Mo₃Ir (Pm3̄n, #223), biaxial ε∥ = +0.75%, (110) plane by PBEsol -> mean atomic volume 15.2 A^3/atom
YInGa₄N₆ (Cm, #8) by PBEsol -> mean atomic volume 12.8 A^3/atom